1. Mn<sub>3</sub>SnC (Pm-3m): r²SCAN L* value 75, a* (CIELAB colour) 1, CIELAB b* 1, chroma C* 2
2. Pd<sub>4</sub>Pt<sub>2</sub>Bi (C2/m): r²SCAN single-crystal elastic constant C44 37.2 GPa, single-crystal elastic constant C55 30.8 GPa, single-crystal elastic constant C66 56.6 GPa, single-crystal elastic constant C15 -29.8 GPa, single-crystal elastic constant C25 8.4 GPa, single-crystal elastic constant C35 11.3 GPa
3. ScGaCr<sub>2</sub>O<sub>6</sub> (R3): r²SCAN+U ΔE<sub>f</sub> -2.68 eV atom⁻¹
4. YCu2AlSi (I4mm): r²SCAN interband contribution to ε<sub>2</sub> at 3 eV 13, interband contribution to ε<sub>2</sub> at 5 eV 8.6
5. AgMn(SO<sub>4</sub>)<sub>2</sub> (C2/m): r²SCAN+U largest sphere-integrated spin magnetisation 3.41 μB
6. α-SnO: r²SCAN+rVV10 average Bader charge of Sn 1.33 e, average Bader charge of O -1.33 e
7. ZrFeZn (Imma): r²SCAN V<sub>zz</sub>(Zn) -3.06 ×10²¹ V/m², η<sub>Q</sub>(Zn) 0.85, magnitude of the Zn quadrupole coupling constant 9.01 MHz, highest Zn NQR frequency 2.44 MHz
8. InSn(BF4)F2 (C2): r²SCAN+rVV10 pressure coefficient of the band gap dE_g/dP -874 meV/GPa, calculated hydrostatic deformation potential of the gap (dE_g/dlnV) 5.29 eV, bulk modulus (K) 6.1 GPa